## amorphous SiO2 with a surface OH density of 4.1 nm⁻², band of the Si-O stretch of OH bonded to Si (mixed with the bend of OH bonded to Si; motion of the slab's own bonds; the lower in wavenumber of 2 such; one mode per cell) at the reacting site after the step O-H* + O-Ru(EtCp)* → (O)2Ru* + EtCpH (earlier: Ru(EtCp)(dmpd) binds at O-H and loses dmpd as Hdmpd; dmpd = 2,4-dimethylpentadienyl), lateral cell size 1.5 nm²
r2SCAN+rVV10 results
remark: such values missed their lab check in r2SCAN+rVV10; one small patch, and a learned potential made the glass; the product may have lower forms
harmonic wavenumber: 843 cm-1

## a-Ga-Zn-O (cation ratio Ga:Zn = 1:2), O atom (neighbours Ga at 1.80 Å (which has 4 O), Zn at 1.90 Å (4 O), Zn at 1.98 Å (4 O); 3.23 Å from the defect) at an O vacancy holding one H (charge +1; as H on metal; the missing O was bonded to 2 Ga and 1 Zn; nearest metals Ga at 2.1 Å, Zn at 2.3 Å, Ga at 2.4 Å, Ga at 3.0 Å and Zn at 3.2 Å)
DFT (r2SCAN) results
remark: not checked against measurements; a learned potential made the glass; includes a lasting rearrangement of the glass; without the cell's charged background, about 0.2 eV higher per unit of positive charge; with the core hole its sign may differ
initial-state O 1s binding-energy shift (relative to its element's mean in the defect-free film): -0.68 eV
initial-state O 1s binding-energy shift (relative to the same atom without the defect): -1.34 eV

## Si DB backed by three O atoms near the Si(001)/SiO2 interface, 3.1 Å into the amorphous SiO2 from interface 1, total charge 0, reaction: Si-F + H2O → Si-OH + HF
RPBE + transition-state theory with a kT/h prefactor results
remark: one path at one site in one model; not checked against measurements
log10 of the zero-point-corrected forward rate per second (at 125 °C): -5.1
log10 of the zero-point-corrected forward rate per second (at 400 °C): 2.5
log10 of the zero-point-corrected reverse rate per second (at 125 °C): -0.8
log10 of the zero-point-corrected reverse rate per second (at 400 °C): 5.0

## a parallel bilayer of GaSe-type AlSe on ZrS2 in AbC BccB stacking, sites lettered from the bottom, anions in capitals, strained to a common lattice
optB86b-vdW results
remark: not checked against measurements
electrostatic potential step (vacuum above minus below): 83.2 mV
interlayer shear mode of rigid layers: 13.5 cm-1
interlayer breathing mode of rigid layers: 34.5 cm-1

## a-In-Zn-O (cation ratio In:Zn = 2:1), metal with a share of the trapped electrons at an O vacancy holding one H (charge -1; with two electrons trapped on metals)
LAK on r2SCAN geometries results
remark: such values missed their lab check, which had only other elements; a learned potential made the glass; most sites may ionize in a larger cell; some sites aren't minima in HSE06; some sites include a lasting rearrangement of the glass; most sites are probably less stable than at charge +1
size of the quadrupole coupling C_Q of ¹¹⁵In (mean over the 16 sites where it's bonded to 4 O): 232 MHz

## CH3CHCHC on Ir(100)
optB88-vdW//rev-vdW-DF2 results
remark: the same calculation in rev-vdW-DF2 missed its lab check
formation energy (against CH4(g) and H2(g)): 2.62 eV

## cubic boron nitride [F-43m], Si dopant on a B site (Si(B)), charge 0, spin 1/2, about C3v symmetry, nucleus: B with 4 N at 1.55 to 1.57 Å, 2.58 Å from the atom with the most spin, mean of 3 alike
r2SCAN on HSE06 geometries results
remark: this charge is never the stable one; the cell is far too small for this state
quadrupole coupling eQVzz/h of ¹¹B: 0.52 MHz
net spin on the atom (in its Voronoi cell): 0.014 electrons

## MFM capacitor at V = 0 (film: Pca21 Hf0.5Zr0.5O2 (001), both electrodes: Mo (110)), 8-cation-layer monodomain film, cation-ordered, biaxially strained by +1%, sharp interfaces, bcc Mo electrodes strained to the film lattice, P referenced to cubic fluorite
PBEsol on r2SCAN+rVV10 geometries results
remark: the same calculation in HSE06 missed its lab check
electron barrier (interface that the polarization points toward): 1.10 eV

## c-elemental silicon, Ni–Se complex (Ni(i)–Se(Si)), charge +1, spin 1/2, about Cs symmetry, nucleus: Ni with 5 Si at 2.31 to 2.41 Å and 1 Se at 2.43 Å, part of the defect, 4.6 Å from the atom with the most spin
r2SCAN on HSE06 geometries results
remark: probably depends on the cell's size
net spin on the atom (in its Voronoi cell): 0.073 electrons

## atomic N adsorbed on GaN(0001), with three Cl for every four top Ga atoms, areal density of adsorbates: 0.95 nm⁻²
r2SCAN+rVV10 results
remark: the slab has an unscreened polarization field; at best metastable, as a reacted form is lower in r2SCAN+rVV10; a bond of the surface opens
deformation energy of the surface: 3.21 eV
interaction energy of the deformed adsorbate and surface: -4.92 eV
nonlocal dispersion term of the adsorption energy: -0.11 eV
zero-point energy change on adsorption: 0.12 eV
highest harmonic wavenumber of the adsorbate: 1185 cm-1

## cubic zirconium(III) nitride [Fm-3m], Rh dopant on a N site (Rh(N))
RPBE on r2SCAN geometries results
remark: not checked against measurements
solution energy (against bulk Rh and N2): 5.06 eV

## reaction MoCp2Cl2* → MoCpCl2* + (Cp)* on Mo(110) precovered with 14.3 Zn per nm², simulation cell of 1.75 nm² in the surface plane
harmonic transition-state theory on rev-vdW-DF2 results
remark: this method missed its lab check on clean surfaces' barriers; the path may rise further; only an estimate, as no saddle converged; may be too fast, as any rise to the separated fragments isn't counted
log10 of the forward rate constant in s⁻¹ (200 °C): -2.5
log10 of the forward rate constant in s⁻¹ (300 °C): 0.3
log10 of the forward rate constant in s⁻¹ (400 °C): 2.3
log10 of the reaction probability per collision from the gas (300 °C): -6.5

## [Mn(C2H8N2)2(H2O)2]²⁺ dissolved in water, octahedral, sextet, ligand bound by 4 amine N; ligand, in any protonation state: ethylenediamine
B3LYP-D4/C-PCM with no outer waters results
highest harmonic wavenumber: 3837 cm-1

## 1T-hafnium(IV) sulfide, Mn dopant on a Hf site (Mn(Hf)), using elemental reference phases for the atomic chemical potentials
r2SCAN+rVV10 with HSE06 band edges results
remark: not checked against measurements
formation energy with Fermi level in mid gap: 3.46 eV
most stable charge with Fermi level in mid gap: 0.00 e

## bare Si0.5Ge0.5(100), with buckled dimers (p(2×2)), intact adsorbed trisilylamine, coverage 0.82 per nm²
r2SCAN on r2SCAN+rVV10 geometries results
remark: one random arrangement of the alloy; at best metastable, as a reacted form is lower
shift of the vacuum level by the adsorbate (relative to the adsorbate-free surface): -0.85 eV

## a-In-Ga-O (cation ratio In:Ga = 1:1), In atom (bonded to 6 O; 3.55 Å from the defect) at interstitial H (charge +1; as a hydroxyl; nearest metals In at 2.7 Å, In at 2.7 Å, In at 2.8 Å, Ga at 3.0 Å and Ga at 3.4 Å)
HSE06 on r2SCAN geometries results
remark: such values missed their lab check, which had only other elements; a learned potential made the glass
quadrupole coupling C_Q of ¹¹⁵In: -417 MHz